DFT results

According to rev-vdW-DF2, decomposition of surface-bound BHOC(CH3)(CHC(CH3)(O)) to adsorbed acetylacetonate and adsorbed BH on iridium (100) (acac: acetylacetonate) (remark: this method missed its lab check) has a forward activation barrier from the adsorbed reactant of 0.69 eV.
At the HSE06 hybrid DFT level, a Mg dopant on a Zr site complexed with a Cl dopant on an O site in monoclinic zirconium oxide (charge 0, spin 1/2, on the O site with 3 Zr at a mean 2.09 Å, about C1 symmetry, nucleus: Cl with 1 Mg at 2.34 Å, 3 Zr at 2.49 to 3.26 Å and 1 O at 2.50 Å, part of the defect, 2.5 Å from the atom with the most spin) (remark: this charge is never the stable one) shows a C_Q(³⁵Cl) of -16.3 MHz, an electric field gradient asymmetry parameter of 0.83, a Voronoi atomic spin population ρ of 0.104 electrons, a N_s↑ − N_s↓ in the atom's PAW sphere of 0.007 electrons, a p-orbital spin population in the atom's PAW sphere of 0.083 electrons and a d-projected spin magnetization within the atom's PAW sphere of 0.003 electrons.
At the r²SCAN+rVV10 level, adsorbed NF3 on rutile TiO2(110) after chlorination to 2.6 terminal plus 2.6 bridging Cl per nm² (molecularly adsorbed at 0.87 per nm²) shows a Bader net charge on the adsorbed molecule or its fragments of -0.01 e and an adsorbate-induced shift of the vacuum level of -0.27 eV.
At the RPBE level, a single Pt adatom on Ni(111) under 1.5% of biaxial compression shows a shortest distance to an Ni atom at the transition state of the lowest-barrier hop of 2.39 Å, a vertical distance above the clean surface's outermost atom at the saddle of the minimum-barrier hop of 1.93 Å, a net Bader charge at the saddle point of the lowest-energy hopping path of -0.39 e and a Hirshfeld spin moment (absolute value) of the diffusing adatom at the top of the lowest hopping barrier of 0.41 Bohr magnetons.